Simulation summary

Formula & Case & Functional & Remark & Lowest eigenvalue of the in-plane strain tensor of the electrode matched to the film (tension positive) [%] & Maximum in-plane principal strain applied to the electrode to match the film (positive for tension) [%] \\
\hline
short-circuited metal-insulator-metal stack of Rh(110), monoclinic P21/c ZrO$_2$(001) and Rh(110) & 8 cation planes, clamped to the polar-phase lattice, diad axis a along the polar phase's long axis, fcc rhodium electrodes lattice-matched to the film, ideally abrupt, monodomain & r2SCAN+rVV10 & not checked against measurements & -1.8 & 0.0 \\
short-circuited IrAl(110)/wurtzite ZnO(0001)/IrAl(110) capacitor & 8-cation-layer film, IrAl electrodes (CsCl structure) strained to the film's lattice, monodomain, sharp interfaces & r2SCAN+rVV10 & not checked against measurements & -6.5 & -4.6 \\